Simulation summary

r²SCAN run on Ta4N5 (I4/m), Fe migration by the interstitial mechanism finished: Bader charge on Fe in the most stable configuration = 1.10 e, m_Fe, lowest-energy state = 3.10 Bohr magnetons, ΔV_rel (ground state) = 4.3 Å3, nearest iron-nitrogen separation in the lowest-energy state = 2.19 Å
r²SCAN run on W2C (ditungsten carbide) (P-31m, #162), vacancy-mediated Fe diffusion, W-site substitutional–vacancy pair, vacancy also on the W site finished: Bader charge on Fe in the most stable configuration = 0.66 e, m_Fe, lowest-energy state = 2.50 Bohr magnetons, ΔV_rel (ground state) = -6.8 Å3, nearest iron-carbon separation in the lowest-energy state = 1.99 Å